{"compound": "SrCa2Br6 (strontium calcium bromide)", "space_group": "C2/m", "method": "r2SCAN+rVV10", "layer thickness d (between outermost atomic centres) [angstrom]": 3.21, "interlayer distance in the bulk crystal [angstrom]": 6.16, "shortest interlayer contact distance d_min [angstrom]": 3.79}
{"compound": "SnO2", "system": "N migration by the interstitial mechanism, rutile, charge +3", "method": "RPA+ on r2SCAN's orbitals", "remark": "this method missed its lab check", "migration barrier along [0 0 1] [eV]": 0.58}
{"compound": "HgCdS2", "space_group": "Pna21", "system": "(110) surface, ending in HgS over HgS and, on the other side, ending in HgS over CdS", "method": "r2SCAN+rVV10", "mean E_surf [J/m2]": 0.40, "azimuthally averaged mean surface stress (tensile > 0) [N/m]": 0.0}
{"compound": "BaAl4S7 (barium aluminum sulfide)", "space_group": "Pmn2_1", "system": "V_S, Wyckoff site 2a, (x, y, z) = (0, 0.86, 0.52), atomic chemical potentials minimizing the defect formation energy", "method": "r2SCAN with HSE06 band edges", "remark": "further charges may be stable", "charge-state +2 formation energy (EF at the VB maximum) [eV]": -2.18, "charge-state +1 formation energy (EF at the VB maximum) [eV]": -0.17, "charge-state 0 formation energy (EF at the VB maximum) [eV]": 1.19}